Computed values

| compound | system | functional | remark | result |
|---|---|---|---|---|
| N on O's site near the interface of amorphous Al2O3 on amorphous InGaZnO4 | 1.8 Å into the amorphous InGaZnO4 from interface 2, at a site bonded to 2 In + 2 Zn | HISS | one site in one model; includes a wider rearrangement of the stack; not converged with the cell's size; an unsure charge correction; the same calculation in HSE06 missed its lab check | effective Hubbard correlation energy U of the defect at charge +4 1.14 eV; effective Hubbard correlation energy U of the defect at charge +3 0.53 eV; effective Hubbard correlation energy U of the defect at charge +2 -1.78 eV |
| N vacancy near the interface of SiO2 on polar GaN surfaces | 3.2 Å into the GaN from interface 2 (N-face (000-1) GaN against SiO2), site bonded to 4 Ga | HSE06 | one site in one model; this method missed its lab check | effective Hubbard correlation energy U of the defect at charge 0 -0.12 eV |
| Al vacancy near the interface of Si3N4 on polar Al0.25Ga0.75N surfaces | d = 5.8 Å from interface 1 on the Al0.25Ga0.75N side, metal-polar Al0.25Ga0.75N (0001) contacting Si3N4, 4×N coordination | TASK | one site in one model; the defect moves or rebonds away from this site; the same calculation in HSE06 missed its lab check | effective Hubbard correlation energy U of the defect at charge +3 0.95 eV; effective Hubbard correlation energy U of the defect at charge +2 -0.61 eV; effective Hubbard correlation energy U of the defect at charge +1 -0.45 eV; effective Hubbard correlation energy U of the defect at charge 0 1.19 eV |
| near-interface H_i at the Al0.25Ga0.75N(0001)/Al2O3 interface | 2.1 Å inside the amorphous Al2O3 from interface 2, where it meets the N face (000-1) of Al0.25Ga0.75N, charge +1 geometry bonded to 1 O, charge -1 geometry bonded to 2 Al | TASK | one site in one model; its depth differs with its charge; the same calculation in HSE06 missed its lab check | effective Hubbard correlation energy U of the defect at charge 0 -3.36 eV |
| As-vacancy defect near the interface of pseudomorphically strained In0.5Al0.5As on In0.5Ga0.5As(001) | depth in In0.5Al0.5As = 5.1 Å relative to interface 1, first-shell neighbours 2×Al, 2×In | TASK | one site in one model; the same calculation in HSE06 missed its lab check | effective Hubbard correlation energy U of the defect at charge 0 -0.25 eV |
| near-interfacial nitrogen vacancy in the Si4O5N2/Si(001) system | distance to interface 1 = 1.7 Å, in a-Si4O5N2, Si coordination number 3 | r2SCAN | one site in one model; the carrier is trapped on other atoms nearby; its rebonding leaves an atom further out short of a bond; not converged with the cell's size; the same calculation in HSE06 missed its lab check | effective Hubbard correlation energy U of the defect at charge 0 0.22 eV |
| V_P near the Al2O3/InP(001) interface with In termination | 1.9 Å into the InP from interface 2, the lower cation-terminated (001) face of InP against Al2O3, at a site bonded to 4 In | r2SCAN | one site in one model; the same calculation in HSE06 missed its lab check | effective Hubbard correlation energy U of the defect at charge -2 0.03 eV |
| near-interfacial C_i defect in the Al2O3-on-4H-SiC(0001) structure | 3.1 Å into the amorphous Al2O3 from interface 1, the Si face, (0001), of 4H-SiC against Al2O3, bonded to 1 Al + 2 O at charge +2, bonded to 4 Al at charge -4 | HISS | one site in one model; includes a wider rearrangement of the stack; its depth differs with its charge; the same calculation in HSE06 missed its lab check | effective Hubbard correlation energy U of the defect at charge -1 0.30 eV |
| V_Si close to the interface between nitrided SiO2 and the polar faces of 4H-SiC | 1.3 Å into the 4H-SiC from interface 2, the C face, (000-1), of 4H-SiC against nitrided SiO2, at a site bonded to 2 C + 2 N | r2SCAN | one site in one model; includes a wider rearrangement of the stack; the same calculation in HSE06 missed its lab check | effective Hubbard correlation energy U of the defect at charge -1 0.83 eV; effective Hubbard correlation energy U of the defect at charge -2 0.30 eV; effective Hubbard correlation energy U of the defect at charge -3 0.67 eV |
| an Al vacancy near the interface of pseudomorphic Al0.5Ga0.5N on GaN(0001) | 4.1 Å into the Al0.5Ga0.5N from interface 1, the Ga face, (0001), of GaN against Al0.5Ga0.5N, at a site bonded to 4 N | HSE06 | one site in one model; the defect moves or rebonds away from this site; not converged with the cell's size; a broken-symmetry spin state; this method missed its lab check | effective Hubbard correlation energy U of the defect at charge +2 -0.30 eV |
| Sb on Si's site near the interface of SiO2 on Si3N4 | 1.3 Å into the amorphous SiO2 from interface 2, at a site bonded to 1 N + 3 O | HSE06 | one site in one model; this method missed its lab check | effective Hubbard correlation energy U of the defect at charge 0 0.77 eV |
| an O vacancy near the interface of HfO2 on GaAs(110) | 5.4 Å into the amorphous HfO2 from interface 1, the upper (110) face of GaAs against HfO2, at a site bonded to 3 Hf | r2SCAN | one site in one model; not converged with the cell's size; a lower structure may be missing; the same calculation in HSE06 missed its lab check | effective Hubbard correlation energy U of the defect at charge +1 -0.02 eV |
| Al vacancy near the interface of SiO2 on polar Al0.25Ga0.75N surfaces | d = 3.1 Å from interface 1 on the Al0.25Ga0.75N side, metal-polar Al0.25Ga0.75N (0001) contacting SiO2, 4×N coordination | HSE06 | one site in one model; not converged with the cell's size; this method missed its lab check | effective Hubbard correlation energy U of the defect at charge -1 0.58 eV |
| interstitial H in the Si3N4/Si(111) interface region | 0.8 Å from interface 2 in a-Si3N4, bonded to 1 N for q = +1 and to 1 Si for q = -1 | HSE06 | one site in one model; the H stays a proton, with its electrons on the stack's own atoms; this method missed its lab check | effective Hubbard correlation energy U of the defect at charge 0 0.27 eV |
| V_Ga near the Al2SiO5/GaN(0001) interface | interface 2: N-polar GaN(000-1) against Al2SiO5, site 1.5 Å into GaN with 4 N neighbours | HSE06 | one site in one model; this method missed its lab check | effective Hubbard correlation energy U of the defect at charge -1 0.60 eV |
| As vacancy near the interface of Al2O3 on cation-terminated In0.5Ga0.5As(001) | 7.9 Å into the In0.5Ga0.5As from interface 1, the upper cation-terminated (001) face of In0.5Ga0.5As against Al2O3, site bonded to 2 Ga + 2 In | TASK | one site in one model; not converged with the cell's size; the same calculation in HSE06 missed its lab check | effective Hubbard correlation energy U of the defect at charge 0 0.01 eV; effective Hubbard correlation energy U of the defect at charge -1 0.42 eV |
| interstitial O in the HfSiO4/Si(001) interface region | 0.8 Å into the Si from interface 2, the lower (001) face of Si against HfSiO4, bonded to 2 Si at charge 0, bonded to 1 Hf + 1 Si at charge -2 | TASK | one site in one model; includes a wider rearrangement of the stack; the defect moves or rebonds away from this site; its depth differs with its charge; the same calculation in HSE06 missed its lab check | effective Hubbard correlation energy U of the defect at charge -1 -2.54 eV |
| extra O atom at an interstitial site near the amorphous ZrO2/amorphous Al2O3 interface | 3.2 Å from interface 2 in a-ZrO2, bonded to 2 O for q = +2 and to 3 Zr for q = -2 | TASK | one site in one model; its depth differs with its charge; the same calculation in HSE06 missed its lab check | effective Hubbard correlation energy U of the defect at charge +1 -0.63 eV |
| near-interfacial oxygen vacancy in the Al2O3/Si(001) system | interface 2 (lower Si (001) face vs. Al2O3), 0.5 Å into a-Al2O3, site with bonds to 1 Al and 1 Si | TASK | one site in one model; includes a wider rearrangement of the stack; not converged with the cell's size; a lower structure may be missing; the same calculation in HSE06 missed its lab check | effective Hubbard correlation energy U of the defect at charge +1 -1.49 eV |
| Si vacancy near the interface of nitrided SiO2 on Si(110) | 2.7 Å into Si from interface 1, 4-fold Si-coordinated site | TASK | one site in one model; a nearby site is lower; a lower state of another sort isn't counted; the defect moves or rebonds away from this site; includes a wider rearrangement of the stack; its rebonding leaves an atom further out short of a bond; the same calculation in HSE06 missed its lab check | effective Hubbard correlation energy U of the defect at charge -1 -0.16 eV |
| interstitial H near the interface of amorphous HfO2 on amorphous SiO2 | 3.4 Å into the amorphous SiO2 from interface 1, bonded to 1 O at charge +1, bonded to 1 Si at charge -1 | TASK | one site in one model; the same calculation in HSE06 missed its lab check | effective Hubbard correlation energy U of the defect at charge 0 -3.58 eV |
| extra O atom at an interstitial site near the amorphous HfO2/amorphous InGaZnO4 interface | distance to interface 2 = 4.5 Å, in a-InGaZnO4, CN(O) = 2 at q = +2, CN(In) = 1 and CN(Zn) = 2 at q = -2 | TASK | one site in one model; not converged with the cell's size; its depth differs with its charge; the same calculation in HSE06 missed its lab check | effective Hubbard correlation energy U of the defect at charge 0 0.14 eV |
| missing oxygen atom near the interface of o-HfO2(100) on a-Al2O3 | at a depth of 2.8 Å inside the orthorhombic HfO2, measured from interface 2, with 4 Hf nearest neighbours | TASK | one site in one model; the same calculation in HSE06 missed its lab check | effective Hubbard correlation energy U of the defect at charge 0 1.58 eV; effective Hubbard correlation energy U of the defect at charge -1 0.48 eV |
| In on Si's site near the interface of amorphous SiO2 on amorphous InGaZnO4 (model 2) | 5.7 Å into the amorphous SiO2 from interface 1, at a site bonded to 4 O | HSE06 | one site in one model; involves a charge at which the stack's own anions bond to each other; this method missed its lab check | effective Hubbard correlation energy U of the defect at charge 0 0.34 eV |